DFT results

Compound; Symmetry; Case; Functional; Electronic DOS in a window of about ±0.2 eV centered on the Fermi energy [states/eV per atom]
tetragonal Ge5Sn; I-4m2, no. 119; -; DFT-LDA; 0.044
hcp magnesium; P6_3/mmc, no. 194; -1.5% biaxial strain in the (10-10) plane; DFT-LDA; 0.398